TlAs2O6 (P-31m)
functional: r2SCAN
highest lattice vibrational frequency: 757 cm^-1
ω_LO,max at Γ: 747 cm^-1
arithmetic mean of the phonon frequencies: 411 cm^-1
Θ_D from the first moment of the phonon DOS: 789 K
width of the largest phonon bandgap: 14 cm^-1
vibrational zero-point energy: 76.5 meV per atom

CuAuIn2Se4 (copper gold indium selenide) (I-42m, No. 121)
functional: r2SCAN+rVV10
remark: has imaginary modes; may be too low, without LO-TO splitting
highest lattice vibrational frequency: 227 cm^-1

Th2Pd2In intermetallic (P4/mbm, No. 127)
functional: r2SCAN
highest lattice vibrational frequency: 157 cm^-1
arithmetic mean of the phonon frequencies: 91 cm^-1
Θ_D from the first moment of the phonon DOS: 175 K
width of the largest phonon bandgap: 14 cm^-1
vibrational zero-point energy: 17.0 meV per atom
specific heat at constant volume at 298 K: 0.155 J g⁻¹ K⁻¹

La3BiO3 (lanthanum bismuth oxide) (C2/m, No. 12)
functional: r2SCAN
highest lattice vibrational frequency: 511 cm^-1
ω_LO,max at Γ: 509 cm^-1
arithmetic mean of the phonon frequencies: 197 cm^-1
Θ_D from the first moment of the phonon DOS: 378 K
width of the largest phonon bandgap: 0 cm^-1
vibrational zero-point energy: 36.7 meV per atom